Simulation summary

PBEsol run on WB2 (tungsten boride) [R-3m] (remark: without LO-TO splitting) finished: ω_max(Γ) = 925 1/cm
WC run on RbAu3Te2 (rubidium gold telluride) [P-3m1] (remark: doubtful: it relaxed to a cell whose proportions differ from the given one's by over 8%; without LO-TO splitting) finished: ω_max(Γ) = 216 1/cm
PBEsol run on ordered Ga0.5Al0.5As0.25P0.75 [P3m1] (remark: without LO-TO splitting) finished: ω_max(Γ) = 435 1/cm
PBEsol run on IrPt3Rh4 intermetallic [R-3m] (remark: without LO-TO splitting) finished: ω_max(Γ) = 237 1/cm
r2SCAN run on CSi7 [Pmm2] (remark: without LO-TO splitting) finished: ω_max(Γ) = 700 1/cm
PBEsol run on CsBe4P3 (cesium beryllium phosphide) [P4/mmm] (remark: without LO-TO splitting) finished: ω_max(Γ) = 610 1/cm
PBEsol run on In4NP2As [P3m1], cell parameters taken from In4NP2Sb (remark: without LO-TO splitting) finished: ω_max(Γ) = 471 1/cm
HSE06 run on Ni3Sn4 intermetallic [C2/m] (remark: without LO-TO splitting) finished: ω_max(Γ) = 245 1/cm
r2SCAN run on VRb2Cl3F [Immm] (remark: not the ground state; without LO-TO splitting) finished: ω_max(Γ) = 359 1/cm
PBEsol run on YTiAu2Ge2 (yttrium titanium gold germanide) [P3m1] (remark: without LO-TO splitting) finished: ω_max(Γ) = 215 1/cm
PBEsol run on Sn4SSeTe2 [R3m], +1.2% biaxial strain in the (11-20) plane (remark: without LO-TO splitting) finished: ω_max(Γ) = 186 1/cm
PET-OMAD-S (machine-learned potential) run on Zr4GeC2As [P-6m2] (remark: without LO-TO splitting) finished: ω_max(Γ) = 550 1/cm